DFT results

[HSE] tetragonal Hf₃B₂ (P4/mbm): calculated electronic band gap = 0.00 eV
[AM05] tetragonal zircon bismuth vanadate: calculated electronic band gap = 2.58 eV
[r²SCAN] mu-Nb₆Co₇, +1% [0001] uniaxial strain: calculated electronic band gap = 0.00 eV
[GGA-PBEsol] tetragonal Sc₂TiCu (P4/mmm), -1.5% [001] uniaxial strain: calculated electronic band gap = 0.00 eV
[revTPSS] trigonal Nb₃MoSe₂Te₆ (P3m1): calculated electronic band gap = 0.00 eV
[GGA-PBEsol] orthorhombic NbV₂Si (Ama2), +0.5% equibiaxial strain in (100): calculated electronic band gap = 0.00 eV
[HSE12s] orthorhombic GeSnPAs (I2₁2₁2₁): calculated electronic band gap = 0.00 eV
[r²SCAN] monoclinic Rh₂Co (C2/m): calculated electronic band gap = 0.00 eV
[HSE] orthorhombic Li₁₂As₂BiP (Imm2), -2.4% [010] uniaxial strain: calculated electronic band gap = 0.89 eV
[HSE] cubic Mg₂NiCd (Fm-3m): calculated electronic band gap = 0.00 eV
[HSE12] C4H16B5NO11 (P1), +1.5% biaxial strain in the (001) plane, other dimensions held: calculated electronic band gap = 7.70 eV
[HSE] triclinic SrCaPb₄O₁₀ (P1): calculated electronic band gap = 1.54 eV